With PBEsol, we obtain for cubic TlY3C (Pm-3m) (lattice fixed to that of Sc3TlC) a bulk elastic modulus of 183 GPa.
Calculations on orthorhombic CoTa (Pnma) with PET-OMat-S (machine-learned potential) yield a bulk elastic modulus of 223 GPa.
Calculations on monoclinic GaAsAl4N2P4 (Cm) with PET-OMAD-S (machine-learned potential) yield a bulk elastic modulus of 88 GPa.
With PBEsol, we obtain for tetragonal GaFeMo (I4mm) (remark: doubtful) a bulk elastic modulus of 226 GPa.
Calculations on hexagonal Ti3Hf3GeSi2 (P-62m) with HSE06 yield a bulk elastic modulus of 153 GPa.
Calculations on rhombohedral MoHf3N3 (R3m) with PET-MAD-S 1.6 (machine-learned potential) yield a bulk elastic modulus of 205 GPa.
Calculations on trigonal Ru2Ni4CoGe4 (P3m1) with PET-OMat-S (machine-learned potential) yield a bulk elastic modulus of 177 GPa.
Calculations on cubic AuRu4Ta (F-43m) (lattice fixed to that of TaFe4Au) with MACE-MPA-0 (machine-learned potential) yield a bulk elastic modulus of 628 GPa.
With r²SCAN, we obtain for IrPd2 (I4/mmm) (on the lattice of CoPd2) a bulk elastic modulus of 329 GPa.
With PET-OMat-S (machine-learned potential), we obtain for trigonal Cd3Zn3SSe5 (P3m1) a bulk elastic modulus of 49 GPa.
Calculations on trigonal Bi2MgO6 (P-31m) with r²SCAN yield a bulk elastic modulus of 110 GPa.
Calculations on rhombohedral BiBa2Br (R-3m) with HSE06 yield a bulk elastic modulus of 20 GPa.